Simulation summary

In-Ga-Zn oxide (amorphous, 1:1:4 metal atomic ratio), O atom (bonded to 4 Zn; 2.61 Å from the defect) at interstitial H (charge -1; as H on metal; nearest metals Ga at 1.6 Å, Zn at 2.6 Å, Zn at 2.9 Å, Zn at 3.0 Å and Zn at 3.0 Å) by r2SCAN (remark: such values missed their lab check; a learned potential made the glass; usually not the lowest form at this charge; the sign means little, as η is near 1) => quadrupole coupling C_Q of ¹⁷O 2.83 MHz, field-gradient asymmetry η 0.97